Computed values

At the HSE06 level, Ga3BN3P (Cm) (remark: doubtful) shows a calculated smallest direct gap of 0.611 eV.
According to WC, Cs2KInH4 (Cm) has a mean electron mass of 0.56 electron masses.
According to PBEsol, Cu4Zr2Te5S (Cm) (+4.5% biaxial strain in the (001) plane) has a volume of 24.6 Å³ per atom.
According to HSE12, C4N5S3 (P-1) has a calculated band gap of 0.00 eV.